Simulation summary

According to r2SCAN on r2SCAN+rVV10 geometries, a slab model of the antipolar orthorhombic Pbca ZrO2 (100) surface (free-standing, 6 cation layers) (top and bottom surfaces each with 1 H2O added per 27 Å², Miller indices of the 10.1 × 5.3 × 5.1 Å cell) (remark: the same calculation in r2SCAN+rVV10 missed its lab check) has a surface energy γ (mean of both faces, relative to the crystal and free H2O at 0 K) of 0.81 J/m2 and a reaction energy per H2O taken up by the bare film (negative if exothermic) of -1.789 eV.
At the r2SCAN on r2SCAN+rVV10 geometries level, a free-standing (110) film of 8 cation layers cut from polar orthorhombic (Pca21) HfO2 (polar axis c, with 1 HF taken up on each face per 36 Å² cell) (remark: not checked against measurements) shows a surface energy γ (mean of both faces, relative to the crystal and free HF at 0 K) of 0.55 J/m2, a ΔE vs. bulk m-phase (P21/c) and free HF at 0 K of 217.2 meV per cation, a relative energy of the parent bulk polymorph, referenced to bulk monoclinic P21/c of 61.7 meV per cation and a reaction energy per HF taken up by the bare film (negative if exothermic) of -2.906 eV.
At the rev-vdW-DF2 level, a (10-12)-oriented NbSi2 surface (P6_422, hexagonal) (outer planes as cut: NbSi/Si/Si/Si at depths of 0.0/0.4/0.8/0.9 Å) (remark: not checked against measurements; the surface reconstructs far from this termination) shows a surface energy γ (at mid-range chemical potentials) of 2.50 J/m2, a surface energy γ (Si-poor limit) of 2.55 J/m2 and a surface energy γ (Si-rich limit) of 2.44 J/m2.
According to r2SCAN on r2SCAN+rVV10 geometries, an unsupported 2-cation-layer Hf0.5Zr0.5O2 (111) slab cleaved from the monoclinic P21/c phase (ordering: alternating Hf/Zr planes, surface substitution: O → 2 F, substitutions per face per cell: 4, cell area: 49 Å²) (remark: not checked against measurements; it may have no barrier to the lower form; only metastable) has a surface energy γ (mean of both faces, relative to the crystal and free HF and H2O at 0 K) of -0.88 J/m2, an E_form referenced to monoclinic P21/c bulk and free molecular HF and H2O at 0 K of -668.8 meV per cation, a substitution energy per O replaced with 2 F, relative to the clean slab, with HF as reactant and H2O as by-product (negative if exothermic) of -1.725 eV and a magnitude of the vacuum-level offset between the two faces of 0.03 eV.
At the RPBE on rescaled PBEsol geometries level, a (021)-oriented NiSi2 surface (fluorite structure, unreconstructed, terrace ending in a whole Si-Ni-Si layer, vicinal to (111), second lowest-energy edge termination in PBEsol at midway chemical potentials, whose least coordinated atom is Ni with 4 neighbours, with 1 fewer Si atom per period than the crystal and its terraces would have) (remark: not checked against measurements) shows a surface energy γ (chemical potentials midway between the pure elements' limits) of 1.07 J/m2.
According to LDA on rescaled PBEsol geometries, the (5 -1 1) free surface of NiAl (Pm-3m, cubic) (unreconstructed, vicinal to Al-ended (100), second lowest-energy edge termination in PBEsol at midway chemical potentials, whose least coordinated atom is Al with 6 neighbours, stoichiometric) (remark: not checked against measurements) has a surface energy γ (chemical potentials midway between the pure elements' limits) of 2.30 J/m2.
According to r2SCAN+rVV10, a free-standing rutile (P42/mnm) TiO2(101) slab with 6 cation layers (cell: 2×1, cell area: 50 Å², NH3 uptake: 2 per face per cell) (remark: not checked against measurements) has a surface energy γ (mean of both faces, relative to the crystal and free NH3 at 0 K) of 0.54 J/m2.